Formula; Symmetry; Theory; Remark; Result
wurtz-stannite Li2CdGeO4; -; r²SCAN; -; electron effective mass m* 0.37 m_e
Ho2Si2O7; P-1; HSE06; 4f levels left out; calculated direct gap E_g^dir 6.62 eV
VZnGa; P4/nmm; r²SCAN; -; "real part of the dielectric constant at a wavelength of 633 nm 7.2; ε″(633 nm) 34"
CaIn4; Imma; r²SCAN; -; "stiffness coefficient c11 55.1 GPa; stiffness coefficient c12 39.0 GPa; stiffness coefficient c13 37.0 GPa; stiffness coefficient c22 45.4 GPa; stiffness coefficient c23 37.1 GPa; stiffness coefficient c33 55.9 GPa"
Sc2Ga2Sn; P4/mbm; r²SCAN; -; V/N 20 Å³ per atom
Ta3V2B6; Cmmm; r²SCAN; -; "total DOS at the Fermi energy calculated with SOC 0.29 per eV per atom; atomization energy per atom with SOC 7.12 eV per atom"
CeV2Al20; Fd-3m; r²SCAN; -; "number of electrons in occupied 3p states per Al atom 2.1; band center ε_3p − E_F of occupied Al states -4.29 eV"
Li6Hf2O7; C2/c; r²SCAN; -; "electron effective mass at 3° from the a axis 0.62 m_e; electron effective mass along b 0.77 m_e; effective electron mass at 3° to the ab-plane normal 3.3 m_e"
K3NaFe2O8; P-3m1; r²SCAN+U; -; calculated bandgap 2.0 eV
ScAu8Ga2; P-1; r²SCAN; -; V/N 17 Å³ per atom
BaGaAs; P3m1; HSE06; -; "calculated direct gap E_g^dir 0.96 eV; calculated band gap in the presence of spin-orbit coupling 0.44 eV"
CsTiS2; Ama2; HSE06; -; calculated bandgap 1.9 eV